Calculated properties

compound, functional, remark, thermochemical threshold energy at 0 K [eV]
dipolar dissociation (DD) channel e⁻ + RuO2Br2 → Br⁻ + [RuO2Br]⁺ + e⁻ (gas phase), ωB97M-V//ωB97X-D3(BJ), not checked against measurements; a ground state's spin is unsure, 8.93